Simulation summary

According to r2SCAN, NbO6TaV (P42nm, No. 102) (ferromagnetic (001) planes stacked antiferromagnetically) has an atomic volume of 11.5 Å³ per atom.

According to PBEsol+SOC, Fe4MnV5 (P4/mmm, No. 123) has a total magnetic moment per atom of 0.29 μ_B/atom.

At the HSE06 level, Cs3K2AuBi2 (R-3m) (+3.6% shear strain between [0001] and [11-20]) shows a calculated lowest direct band-gap energy E_dir of 1.358 eV.

At the PET-MAD-S 1.6 (machine-learned potential) level, AlSiO3 (P-31m) (+1% biaxial strain in the (0001) plane) shows an atomic volume of 10.9 Å³ per atom.

According to r2SCAN+D3(BJ), C6H12N2S4 (P-1, No. 2) (at 2 GPa) has an atomic volume of 9.5 Å³ per atom.

According to HSE06, Al8Ir (I4/mmm, No. 139) (at 20 GPa) has an atomic volume of 13.5 Å³ per atom.

At the vdW-DF2 level, MoTe6W2 (C2/m, No. 12) shows a near-Fermi-level density of states (DOS, window half-width ≈ 0.2 eV) of 0.558 states/eV per atom.

At the LDA level, O2Zr (Pbcn, No. 60) (remark: doubtful: it includes the strain energy of another functional's geometry) shows an enthalpy of formation of -3.81 eV per atom. Experimentally, O2Zr (monoclinic, P21/c) has a formation enthalpy of -261.5 kcal/mol (298 K).

At the r2SCAN level, Hg5Mg2Te7 (R-3m, No. 166) shows a ρ of 8.267 g cm⁻³, an average nearest-neighbor distance of 3.019 Å, a cell parameter a of 4.281 Å, a unit-cell edge length c of 73.83 Å and a mean Mg-site bond distance (CN = 6) of 2.989 Å.

According to HSE06, MgAg2Sn (P4/mmm) has an incompressibility of 70 GPa.

According to SevenNet-0 (machine-learned potential), Al3B2N3P2 (R3m, No. 160) (remark: without LO-TO splitting) has a highest optical phonon frequency at Γ of 969 1/cm.

At the HSE06 level, ordered Mg0.25Hg0.75S (R3m, No. 160) shows a calculated bandgap of 0.95 eV.

At the PET-OMat-S (machine-learned potential) level, Mg2CoSn (P63/mmc) (+0.5% biaxial strain in the (0001) plane) shows an atomic volume of 18.5 Å³ per atom.

At the HSE06+D3 level, SnPt2SSe5 (P3m1) (-2.4% biaxial strain in the (0001) plane) shows a strain along the (0001) plane normal of 4.223 %.

According to MACE-MPA-0 (machine-learned potential), AgCo8NiPt2 (P2/m, No. 10) has a VRH shear modulus G of 89.74 GPa, a Young's modulus (Voigt–Reuss–Hill average) of 234.0 GPa, an isotropic Poisson ratio (VRH) of 0.304, a longitudinal wave speed c_L in a polycrystal of 5.277 km s⁻¹, a v_t (polycrystal) of 2.802 km s⁻¹ and a Debye temperature Θ_D from the average sound velocity of 402.3 K.

At the HSE06 level, Cd2FePt3 (P4/mmm, No. 123) (lattice fixed to that of FePt3Zn2) shows a calculated bandgap of 0.00 eV.